Simulation summary

[LDA on r²SCAN+rVV10 geometries] freestanding ZrO₂ membrane with (1̄11) faces and 6 cation layers, derived from the monoclinic P21/c polymorph, 2×1 cell, bare, 1 Si_Zr per 89 Å² cell, dopants in the outermost cation layer (remark: the same calculation in r2SCAN+rVV10 missed its lab check): segregation energy relative to the film center (negative = favorable) = -1.364 eV per Si
[r²SCAN+rVV10] clean Si(001)-2×1, strained by −1.5% in its plane, neutral As atom on Si's site, 2.29 nm² surface cell (remark: a carrier lies partly on the slab's underside): Hirshfeld charge of the As atom (in the sixth atomic layer) = 0.04 e, Hirshfeld charge of the As atom (in the ninth atomic layer) = 0.04 e
[r²SCAN+rVV10] (001)-oriented monoclinic ZrO₂ after surface hydroxylation (7.5 × 10¹⁴ OH/cm² in bridging sites), surface O atom (bonded to H and 2 Zr; donating an H bond to O; 0.2 Å below the adsorbate-free surface's top heavy atom) beside the adsorbed product of the step O-HfCl3* + H2O → O-HfCl2(OH)* + HCl (earlier: HfCl4 binds at O-H and loses Cl as HCl), adsorbate coverage of 0.93 per nm² (remark: the product may have lower forms): length of the O–H bond = 0.99 Å, length of the shortest oxygen–zirconium bond = 2.13 Å, maximum O–Zr bond length = 2.19 Å, H···O distance as donor D in D–H···O = 1.78 Å
[RPBE on PBEsol geometries] elemental silver (space group #225), Ir solute substituting for Ag at the edge dislocation with Burgers vector 1/2⟨110⟩, b = 1/2⟨110⟩, line direction ⟨112⟩, slip plane (111), defect spacing of 9.9 Å along the line (remark: the same calculation in r2SCAN missed its lab check): segregation energy to the dislocation, sign chosen so that positive means attraction = 0.03 eV
[HSE06] beta-Ga2O3 (space group C2/m), Ta on Ga's site, charge +1, spin 1/2, on the Ga site with 6 O at a mean 2.00 Å, about Cs symmetry, nucleus: Ga with 4 O at 1.82 to 1.89 Å, 3.49 Å from the atom with the most spin, mean of 2 alike (remark: sensitive to the k-mesh; rough, as it's sensitive to the k-mesh; the isotropic part lacks core polarization): ⁶⁹Ga principal hyperfine coupling constant (smallest in magnitude) = 10.3 MHz, ⁶⁹Ga principal hyperfine coupling constant (second largest in magnitude) = 10.5 MHz, ⁶⁹Ga principal hyperfine coupling constant (largest in magnitude) = 12.1 MHz
[r2SCAN] 4H-silicon carbide, Ti_Si–Cᵢ complex, 4H polytype, charge -1, Cs symmetry, local vibrational mode: the 3rd highest of 3, mostly of atoms other than the defect's C, in a phonon gap: kinetic energy fraction of the mode localized on a C atom near the defect = 0.34, fractional contribution to the mode kinetic energy from one C neighbor 1.38 Å from the defect's C = 0.23, fraction of the mode's kinetic energy on a Ti atom 1.92 Å from the defect's C atom = 0.07, fraction of the mode's kinetic energy on a nearby Si atom (larger contribution of 2 such atoms) = 0.07, fraction of the mode's kinetic energy on a nearby Si atom (smaller contribution of 2 such atoms) = 0.07, fractional contribution of the defect's carbon atom to the kinetic energy of the mode = 0.05
[ωB97X-D3(BJ)] gas-phase abstraction TS connecting the reactants Ti(CH₃)Cl₃ + CH₃ to the products Ti(CH₃)Cl₂ + CH₃Cl, S = 1/2 pathway: breaking Ti–Cl bond length = 2.20 Å, MBO of the breaking Ti–Cl bond = 0.98, interatomic distance R(C-Cl) of the incipient bond = 2.27 Å, forming-bond C-Cl Mayer BO = 0.37
[r²SCAN+rVV10] otherwise hydrogen-covered silicon (110) face, band of the scissor of AsH2 bonded to Ge (one mode per cell) at the reacting site after the step AsH3(g) → AsH2* + H* (at two bonded surface atoms (bare Ge and bare Ge)), 1.3 nm² supercell (remark: the product may have lower forms): wave number (harmonic) = 978 cm-1, harmonic wavenumber with deuterium substituted for hydrogen = 696 cm-1